cubic Tl$_{3}$SbTe$_{3}$ (P2$_{1}$3) by r²SCAN+rVV10 -> calculated density 7.67 g/cm3, formation energy with respect to competing phases 17 meV/atom, cohesive energy per atom 2.76 eV per atom